Calculated properties

When Y$_{2}$Si$_{2}$O$_{7}$ (YPS) [P2$_{1}$/m, monoclinic] (sheared by +6.75% between the [001] and [010] axes) is calculated with HSE06+BSE, the refractive index at 589 nm with excitons is 1.831. As measured, unstrained Y2Si2O7 (phase not stated) has a refractive index of 1.731 (at 589 nm, least principal value).

When LaAgTiO4 [P4/nmm] (at 9 GPa) is calculated with HSE06+BSE, the refractive index at 589 nm with excitons is 2.300.